1. a free-standing (0001) film of 7 cation layers cut from α (corundum, R-3c) Al2O3, indexed on a 4.8 × 4.8 × 13.0 Å cell, 2×2 cell, bare, doped with 1 La for Al per 78 Å² cell, dopants in the second cation layer: r2SCAN+rVV10 (remark: not checked against measurements) dopant-induced mean bond-vector change of cation layer 7 (layers counted from the face near the dopants) 0.00 Å